DFT results

[PBEsol] CoCeSb₂ (100) [No. 129], 4.3 Å film: calculated band gap = 0.00 eV
[HSE06] ordered Nb₃Te₀.₅S₀.₅ [No. 200]: calculated band gap = 0.00 eV